Computed values

## NaGaGe2O6 (C2/c, No. 15)
HSE06 with spin-orbit coupling results
offset of the lowest direct bandgap above the fundamental bandgap (HSE06 hybrid functional with spin–orbit interaction): 0.25 eV
SOC-induced band gap narrowing (HSE06): 0.00 eV

## HgIn2Se4 (I-4, No. 82)
HSE06 with spin-orbit coupling results
offset of the lowest direct bandgap above the fundamental bandgap (HSE06 hybrid functional with spin–orbit interaction): 0.00 eV
SOC-induced band gap narrowing (HSE06): 0.14 eV

## Sr2ZnGe2O7 (P-421m, No. 113)
HSE06 with spin-orbit coupling results
offset of the lowest direct bandgap above the fundamental bandgap (HSE06 hybrid functional with spin–orbit interaction): 0.00 eV
SOC-induced band gap narrowing (HSE06): 0.01 eV

## Ga4GeSb2Te (I-42m)
HSE06 with spin-orbit coupling results
offset of the lowest direct bandgap above the fundamental bandgap (HSE06 hybrid functional with spin–orbit interaction): 0.00 eV
SOC-induced band gap narrowing (HSE06): 0.22 eV

## HgZnSeS (R3m, No. 160)
HSE06 with spin-orbit coupling results
offset of the lowest direct bandgap above the fundamental bandgap (HSE06 hybrid functional with spin–orbit interaction): 0.00 eV
SOC-induced band gap narrowing (HSE06): 0.06 eV

## ScSbS3 (P21/m, No. 11)
HSE06 with spin-orbit coupling results
offset of the lowest direct bandgap above the fundamental bandgap (HSE06 hybrid functional with spin–orbit interaction): 0.38 eV
SOC-induced band gap narrowing (HSE06): 0.02 eV

## skippenite (Bi2TeSe2) (R-3m, No. 166)
HSE06 with spin-orbit coupling results
offset of the lowest direct bandgap above the fundamental bandgap (HSE06 hybrid functional with spin–orbit interaction): 0.00 eV
SOC-induced band gap narrowing (HSE06): 1.01 eV

## AgHg2GaTe4 (I-42m, No. 121)
HSE06 with spin-orbit coupling results
offset of the lowest direct bandgap above the fundamental bandgap (HSE06 hybrid functional with spin–orbit interaction): 0.00 eV
SOC-induced band gap narrowing (HSE06): 0.28 eV